Simulation summary

When an O atom (bonded to 1 Ga and 2 Zn; 2.72 Å from the defect) at an O vacancy holding one H (charge -1; as H on metal; the missing O was bonded to 2 Ga and 1 Zn; nearest metals Ga at 2.0 Å, Ga at 2.2 Å, In at 2.6 Å, Zn at 2.6 Å and Ga at 3.3 Å) in underdense amorphous InGaZnO4 of density 5.24 g/cm³ is calculated with LAK on r²SCAN geometries (remark: such values missed their lab check; a learned potential made the glass; it may ionize in a larger cell; metals trap two of the electrons, and in HSE06 such forms are almost never as stable as charge +1), the ¹⁷O quadrupole coupling constant (C_Q) is 5.39 MHz.